First-principles data

Nb2VO5 (P-1) was studied in r2SCAN+U, where its computed band gap equals 0.36 eV. Within DFT-r2SCAN, the (111) surface of Ni4PdPt (Amm2) is found to have a surface energy of 2.02 J/m². The (110) facet of Cr$_{9}$Cd$_{3}$TeS$_{15}$ (P1, #1) was studied in DFT-r2SCAN, where its surface energy equals 0.72 J/m². Within DFT-r2SCAN, NbFeSn (F-43m) is found to have a volume of 18.3 Å³ per atom. BiAsS$_{3}$ (P2$_{1}$/m, #11) was studied in r2SCAN+rVV10, where its formation energy equals -0.26 eV per atom. Within DFT-r2SCAN, AlZr$_{6}$Ge (P-4, #81) (remark: the magnetic order is undecided) is found to have a largest atomic moment of 0.13 μB, a magnetisation of 0.04 T, a size of the spin polarisation at Fermi level of 8 % and a lead of parallel spins over the best other order of 2 meV per magnetic atom. Within DFT-r2SCAN, IrLi$_{2}$TeSe$_{5}$ (P2$_{1}$/c, #14) is found to have a volume of 21.3 Å³ per atom. wolframite-type indium orthovanadate was studied in DFT-r2SCAN, where its electronic permittivity by r2SCAN equals 6.15.